First-principles data

| Compound | Symmetry | System | Method | Remark | Result | experiment |
|---|---|---|---|---|---|---|
| orthorhombic ZnCoS2 | No. 26 | - | DFT-r2SCAN | - | density 4.13 g/cm³; energy above competing phases 23 meV/atom; cohesive energy 3.73 eV/atom | - |
| cubic Au3TaTe4 | No. 215 | temperature: 300 | derived from AMSET without the carriers' screening of phonons (r2SCAN's bands fitted to HSE06's, with spin-orbit coupling), and from the phonons' Boltzmann equation (r2SCAN+rVV10) | - | peak figure of merit with electrons at 600 K for the lattice scaled from 300 K 1.34 | - |
| rhombohedral Ge2Te3 | No. 166 | (11-26)-oriented surface | r2SCAN+rVV10 | - | surface energy 0.4 J/m² | - |
| hexagonal MnBi | No. 194 | - | DFT-r2SCAN | - | net moment 2.0 μB per atom | MnBi (NiAs type, P63/mmc): saturation moment per atom 1.98 μB (annealed above 200 C) |
| trigonal AgTe2 | No. 164 | wavelength: 1240, thickness: 10 | r2SCAN, for the best-conducting or the mean polarisation | above a zero of ε1 at 6.92 eV that is too damped to count | energy of the lowest plasmon for the best-conducting or the mean polarisation 15.73 eV | - |
| rhombohedral MgNiO2 | No. 166 | temperature: 300, grain: 20, mass of: Mg, mass: 58.7 | Boltzmann equation in r2SCAN+U, with Mg's mass set to 58.7 | - | mean width of the phonons, as a share of their frequency, at 300 K by the Boltzmann equation in r2SCAN+U, with one element's mass changed 1.66 %; share of the lattice thermal conductivity that is tunnelling between modes at 300 K by the Boltzmann equation in r2SCAN+U, with one element's mass changed 0.99 %; share of the heat-carrying phonons' scattering that is by four-phonon collisions at 300 K by the Boltzmann equation in r2SCAN+U, with one element's mass changed 5.6 %; free path beyond which half of the heat is carried at 300 K by the Boltzmann equation in r2SCAN+U, with one element's mass changed 76.4 nm | - |
| orthorhombic HgZnSe2 | No. 33 | - | HSE06+D3 | - | net moment 0.0 μB per atom | - |
| tetragonal CoCu5AgBe3 | No. 99 | spin-orbit: if heavy | anisotropic Eliashberg theory in r2SCAN | - | superconducting temperature by anisotropic Eliashberg theory in r2SCAN, with any correction for spin-orbit coupling 0.0 K | - |
| MnAlSi | P4/nmm | - | DFT-r2SCAN | - | density 4.37 g/cm³; energy above competing phases 40 meV/atom; cohesive energy 4.11 eV/atom; states at Fermi level 0.30 per eV per atom | - |
| trigonal Li4Zn2P2S | No. 164 | - | r2SCAN+D4 | - | density 2.98 g/cm³ | - |
| tetragonal ZnGe3As2 | No. 119 | (001)-oriented surface | DFT-r2SCAN | - | work function 4.3 eV | - |
| rhombohedral La2GeS | No. 166 | - | DFT-r2SCAN | - | energy of formation -1.7 eV per atom | - |